crystal & symmetry & system & theory & result \\
\hline
ReSSe & P-3m1 & - & LDA & formation energy -0.39 eV per atom \\
VNbS$_{4}$ & No. 65 & - & GGA-PBE & calculated density 3.933 g cm⁻³; average nearest-neighbor distance 2.374 Å; length of lattice vector a 8.302 Å; cell length b 8.375 Å; c 3.304 Å; mean bond length between the S site and its 3 nearest neighbours 2.404 Å \\
Sr2MgB2O6 & C2/m & - & SevenNet-l3i5 (machine-learned potential) & formation energy -2.81 eV per atom \\
GaAlN$_{2}$ & No. 156 & uniaxial strain ∥ [0001]: -0.75% & GGA-PBE & length of lattice vector a 3.177 Å; c 20.41 Å; calculated density 4.645 g cm⁻³; average nearest-neighbor distance 1.919 Å; shortest bond length from Ga to its first coordination sphere 1.945 Å; maximum distance from Ga to its first-shell neighbors 1.979 Å \\